Q: What does HSE06 give for PdCu5Sn2 (Pmm2) (remark: doubtful: it includes the strain energy of another functional's geometry)?
A: The E_f is -0.18 eV atom⁻¹.

Q: What does PET-OMat-S (machine-learned potential) give for TiAgAl (P63/mmc, #194)?
A: The frequency of the lowest Γ-point optical mode (negative values denote imaginary frequencies) is 76.00 1/cm.

Task: estimate the r²SCAN result for TaW6Cu (P4/mmm, #123).
Answer: volume 15.8 Å³/atom

Q: What does r²SCAN give for YPd5Se (P4/mmm, #123) (+1.5% uniaxial strain parallel to [001])?
A: The volume is 17.4 Å³/atom.

Task: estimate the HSE06 result for Mg3NiO4 (Cmmm, #65).
Answer: calculated E_gap 5.02 eV

Q: What does AM05 give for Mn2CuGe (P4/mmm) (spins 90° spiral)?
A: The highest spin magnetic moment among all atomic sites is 2.584 μ_B and the energy relative to the ferromagnetically initialized state is 54.35 meV per Mn atom.

Q: What does HSEsol give for C7H7ClN2S (P-1) (at 2 GPa)?
A: The calculated E_gap is 4.29 eV.

Task: estimate the vdW-DF-cx result for HfVSb (I4/mmm, #139) ((110) in-plane biaxial strain of +0.5%).
Answer: density of states within about 0.2 eV of the Fermi energy 0.576 states/eV per atom

Task: estimate the TM result for ordered Hf0.5Zr0.5Sb0.5P0.5 (P-6m2, #187).
Answer: volume 20.4 Å³/atom

Q: What does r²SCAN give for Sc4AgNi2Zn (R-3m)?
A: The B0 is 99 GPa.

Q: What does PBEsol give for Co3Cu8 (C2/m, #12)?
A: The volume is 11.1 Å³/atom.

Q: What does PET-OMat-S (machine-learned potential) give for Hf5Al4 (P63/mcm)?
A: The polycrystalline shear modulus in the Voigt-Reuss-Hill approximation is 59.42 GPa, the aggregate Young's modulus Y (VRH) is 150.7 GPa, the single-crystal elastic constant C11 is 202.1 GPa, the single-crystal elastic constant C12 is 78.97 GPa, the single-crystal elastic constant C13 is 53.91 GPa and the single-crystal elastic constant C33 is 199.9 GPa.

Q: What does MACE-MPA-0 (machine-learned potential) give for TaTi3C2Si2 (Pmm2, #25)?
A: The B0 is 143 GPa.

Q: What does r2SCAN-L give for W2Ru2Cu3Ni (Fmmm, #69)?
A: The calculated E_gap is 0.00 eV.

Q: What does SevenNet-0 (machine-learned potential) give for Ni2Co7 (Immm, #71) ((100) in-plane biaxial strain of +2%)?
A: The volume is 11.1 Å³/atom.

Task: estimate the LDA result for CoPd2IrGe8 (C2, #5).
Answer: density of states within about 0.4 eV of the Fermi energy 0.309 states/eV per atom